Simulation summary

At the LAK on r2SCAN geometries level, an O atom (bonded to 1 Ga and 3 Zn; 3.20 Å from the defect) at an O vacancy (charge 0; the missing O was bonded to 1 In, 1 Ga and 2 Zn; nearest metals Ga at 1.5 Å, Zn at 1.5 Å, Zn at 2.3 Å, In at 2.7 Å and Ga at 3.4 Å) in In-Ga-Zn oxide (amorphous, 1:3:2 metal atomic ratio) (remark: such values missed their lab check; a learned potential made the glass) shows a quadrupole coupling C_Q of ¹⁷O of 2.52 MHz.
At the LAK on r2SCAN geometries level, an O atom (of a hydroxyl; neighbours Zn at 2.01 Å (which has 4 O), Zn at 2.12 Å (4 O), In at 2.14 Å (5 O); H at 1.011 Å; 1.01 Å from the defect) at interstitial H (charge +1; as a hydroxyl; nearest metals Zn at 2.3 Å, Zn at 2.4 Å, Zn at 2.4 Å, In at 2.5 Å and Zn at 2.6 Å) in In-Ga-Zn oxide (amorphous, 1:1:4 metal atomic ratio) (remark: such values missed their lab check; a learned potential made the glass; includes a lasting rearrangement of the glass) shows a quadrupole coupling C_Q of ¹⁷O of 4.11 MHz and a field-gradient asymmetry η of 0.73.
At the optB88-vdW//rev-vdW-DF2 level, the surface reaction MoOF3_ads → MoOF2_ads + F_ads on single-crystal Mo(111) (remark: this method puts whole depositions too far uphill) shows a reaction energy (each species adsorbed separately) of -0.53 eV.
At the r2SCAN+rVV10//rev-vdW-DF2 level, NO-covered Si-terminated TaSi2(10-12) (slab area 1.53 × 10⁻¹⁴ cm² per cell) (remark: not checked against measurements; the surface itself rearranges; at best metastable in rev-vdW-DF2; may be too high, as it was run without spin) shows a mean adsorption energy per adsorbate (negative if bound) (5.2 per nm²) of -2.56 eV and a mean adsorption energy per adsorbate (negative if bound) (6.5 per nm²) of -2.51 eV.
At the transition-state theory on HSE06-D3(BJ)//r2SCAN+rVV10 level, the reaction C3H9Si* + H2 → C3H10Si + H* at a full inhibitor layer of (dimethylamino)trimethylsilane (bound by SiMe3(NMe2) + H* → SiC3H9* + C2H7N; 2.8 per nm²) on amorphous SiO2 with 4.1 OH per nm² (1.45 nm² cell, gas at 10 Pa) (remark: r2SCAN+rVV10 missed its lab check on layers' densities and losses; one patch of a glass that a learned potential made; the slab has a lower form) shows a Arrhenius activation energy of the reaction from the adsorbed state (250 °C) of 2.46 eV, a log10 of the rate constant of the reaction from the adsorbed state in s⁻¹ (250 °C) of -14.6, a log10 of the reverse rate constant in s⁻¹ (250 °C) of -3.8, a log10 of the rate constant of desorption of the gaseous product in s⁻¹ (250 °C) of 12.7 and a log10 of the reaction probability per collision (250 °C) of -26.3.
According to PBEsol ΔSCF on r2SCAN+rVV10 geometries, a surface N atom (bonded to H and 2 Si; donating an H bond to O; 2.5 Å below the adsorbate-free surface's top heavy atom) beside reacted H2O (split into OH (on Si) and H (on N)) on amorphous Si3N4 with 4.3 F and 4.3 NH per nm² (coverage 0.86 × 10¹⁴ cm⁻²) (remark: its lab check passed, but had no case like this; one small patch, and a learned potential made the glass; the surface is metastable, as it has a lower form; other products may be lower) has a core-level N 1s binding energy (from the vacuum level of the adsorbate-free surface, calibrated to one measured line) of 402.97 eV and a core-level N 1s binding-energy shift (relative to the substrate's own line) of 0.03 eV.
At the r2SCAN-D4//ωB97X-D3(BJ) level, the SiHCl2SiCl2⁺ + Cl + 2e⁻ channel in electron ionization of gaseous Si2HCl5 (parent molecule: pentachlorodisilane) (remark: not checked against measurements) shows a thermochemical threshold energy at 0 K of 12.05 eV.
According to rev-vdW-DF2 on r2SCAN+rVV10 geometries, one Sn atom on defect-free freestanding single-layer 1H-MoS2 (remark: the same calculation in r2SCAN+rVV10 missed its lab check) has a binding energy (at its deepest site, against the free atom, positive if bound) of 1.21 eV and an energy relative to the free atom (at the transition state for passing through) of 4.99 eV.
At the optB88-vdW//rev-vdW-DF2 level, the reaction Zr(CH3NCH2)(N(CH3)2)* → Zr(N(CH3)2)* + CH3NCH2* on Si-terminated ZrSi2(021) (axes c < a < b) (remark: this method puts whole depositions too far uphill) shows a reaction energy (each species adsorbed separately) of 0.10 eV.
According to PBEsol on r2SCAN geometries, an Cu atom dissolved interstitially in amorphous SrTiO3 (defect charge +2, ensemble average over cells) (remark: not checked against measurements; a learned potential made the glass) has a barrier to migrate 10 Å from its lowest site of 1.76 eV.
At the harmonic transition-state theory on RPBE//rev-vdW-DF2 level, the reaction CCHCHCC* → CHCHC* + C2* on Al/Sc-terminated Al3Sc(111) (remark: the surface itself rearranges) shows a log10 of the forward rate constant in s⁻¹ (200 °C) of -1.9, a log10 of the forward rate constant in s⁻¹ (300 °C) of 0.6, a log10 of the forward rate constant in s⁻¹ (400 °C) of 2.3 and a log10 of the backward rate constant in s⁻¹ (300 °C, per site at unit coverages) of 3.2.
According to r2SCAN meta-GGA, an In atom (bonded to 5 O; to 6 O without the defect; 2.48 Å from the defect) at an O vacancy (charge 0; the missing O was bonded to 4 In; nearest metals In at 1.6 Å, In at 1.8 Å, In at 2.4 Å, In at 2.5 Å and In at 3.7 Å) in amorphous In2O3 (remark: not checked against measurements; a learned potential made the glass; with the core hole its sign may differ) has an initial-state In 1s binding-energy shift (relative to its element's mean in the defect-free film) of 0.49 eV and an initial-state In 1s binding-energy shift (relative to the same atom without the defect) of 0.22 eV.